| Formula | Space group | Case | Theory | Remark | p-orbital spin population in the atom's PAW sphere [electrons] |
|---|---|---|---|---|---|
| wurtzite GaN | #186 | sulfur substitutional on nitrogen neighboring a gallium vacancy, charge +1, spin 3/2, about C3v symmetry, nucleus: N with 3 Ga at 1.93 to 1.94 Å, with the most spin, mean of 3 alike | hybrid DFT (HSE06) | the ground state is unsure | 0.546 |